DFT results

Within r2SCAN, YS2 [Pnma] is found to have an energy above the convex hull of 24 meV atom⁻¹, a cohesive energy (E_coh) of 5.33 eV atom⁻¹ and a ρ_calc of 4.18 g cm⁻³. As measured, YS2 (phase not stated) has a density of 4.35 g/cm³ (x-ray).